DFT results

compound, symmetry, theory, calculated blueshift of the absorption onset from the bandgap [eV], direct absorption edge (α = 10 μm⁻¹) [eV], optical absorption coefficient for vertical transitions at a wavelength of 589 nm [per μm], maximum theoretical PV efficiency for a 0.5-micrometer-thick absorber (direct absorption only) [%]
barium calcium zinc phosphide (BaCaZnP2), Cmc21, r2SCAN+rVV10 shifted to the HSE06 gap, 0.76, 2.07, 10, 10.4
barium calcium telluride (Ba2CaTe3), Fddd, r2SCAN+rVV10 shifted to the HSE06 gap, 0.51, 2.94, 0.00, 6.7